interstitial H in amorphous In-Ga-Zn oxide (In:Ga:Zn = 2:3:1), mean over sites by DD-PBE0 (remark: a learned potential made the glass; not checked against measurements; some of its traps are shallow in r2SCAN, and may ionise in a larger cell) -> energy difference at charge -1 (hydroxyl next to two trapped electrons minus hydride) -0.31 eV
the gas-phase reaction TaEtCl4 → TaCl4 + Et by a collision-limit estimate on r2SCAN-D4//PBE0-D3(BJ) (remark: not checked against measurements) -> log10 of the upper limit to the high-pressure-limit rate constant (s⁻¹) at 200 °C -2.3, log10 of the upper limit to the high-pressure-limit rate constant (s⁻¹) at 300 °C 1.5, log10 of the upper limit to the high-pressure-limit rate constant (s⁻¹) at 400 °C 4.2
gaseous RuFCl, name: chlorofluororuthenium by ωB97M-V//ωB97X-D3(BJ) -> ground-state multiplicity 5
β-Si3N4(0001) with 6.0 NH2 and 6.0 NH per nm², reaction N-ZrCl3* + NH3 → N-ZrCl2(NH2)* + HCl (co-reactant's ligand exchange; following N-H* + ZrCl4 → N-ZrCl3* + HCl; the grafted Zr is bonded to one N and three NH2 of the surface), 1.50 nm² cell by r2SCAN+rVV10 (remark: not checked against measurements) -> pre-reaction adsorption energy, negative when bound -0.50 eV, reaction energy after desorption of the gaseous product, relative to the separated reactants 1.34 eV, reaction energy ΔE, separated reactants → separated products, at the most favorable site found 1.27 eV, reaction energy ΔE, separated reactants → adsorbed products (before desorption) 0.84 eV, desorption energy of the gaseous product 0.51 eV
SiCl2I2 adsorbed on Si-terminated MnP-type RhSi(011) (axes b < a < c) by r2SCAN+rVV10//rev-vdW-DF2 (remark: the same calculation in rev-vdW-DF2 missed its lab check) -> chemisorption or physisorption energy (negative if bound) -0.89 eV, formation energy ΔEf with respect to gaseous HCl, SiH₄, HI and H₂ -3.87 eV
gaseous AgCl(PMe3), name: chloro(trimethylphosphine)silver by r2SCAN-D4//ωB97X-D3(BJ) (remark: not checked against measurements; the ion is at best metastable; a dipole-bound anion wouldn't show in this basis) -> adiabatic EA -0.09 eV
F out-diffusion at Si-terminated Mo₃Si(110), 1.5 F atoms/nm², from the most stable subsurface site within 2.15 Å of the surface to the most stable surface site by BEEF-vdW on rescaled rev-vdW-DF2 geometries (remark: not checked against measurements; the saddle leads to a state with a displaced host atom) -> energy barrier for the entire pathway, neglecting zero-point vibrational energy 0.10 eV
monoclinic hafnium dioxide, vanadium replacing Hf, net spin moment: 1 μB for charge 0, 2 μB for charge -1 by r²SCAN (remark: this method missed its lab check) -> (0/1-) CTL above the VBM 2.07 eV, (0/1-) CTL below the CBM 2.51 eV
gallium(III) arsenide (GaAs) (F-43m, #216), As_Ga substitutional defect at a 90° Shockley partial with Ga core, Burgers vector 1/6⟨112⟩, line along ⟨110⟩, glide plane (111), core structure: glide set, with the double-period reconstruction, one defect per 16.0 Å of line by dielectric-dependent r2SCAN hybrid on r2SCAN geometries (remark: the same calculation in r2SCAN missed its lab check in Si; includes the potential of a charged line, which depends on the cell) -> dislocation binding energy with the Fermi level at the middle of the band gap, positive if attractive, defect charge +1 in the bulk and +2 at the dislocation core 1.64 eV
amorphous InGaZnO₄ with an O vacancy, quenched at a rate of 3 K/ps by HSE06 (relaxed in HSE06) + transition-state theory with r2SCAN prefactors (remark: a learned potential made the glass; not checked against measurements) -> standard deviation among samples of the activation energy of the defect diffusivity D, charge +2, 100 to 400 °C 0.28 eV
a 5-atom Cu cluster on Ru(0001), with a full layer of H in fcc hollows, unreacted with the surface by RPBE (remark: the same calculation in r2SCAN+rVV10 missed its lab check) -> energy of the heaped or upright form less the flat-lying form -0.16 eV
gas-phase dissociation IrMeF → IrF + CH3 by ωB97M-V//ωB97X-D3(BJ) (remark: not checked against measurements; includes a large, rough spin-orbit shift; a ground state's spin is unsure) -> BDE(0 K) 2.75 eV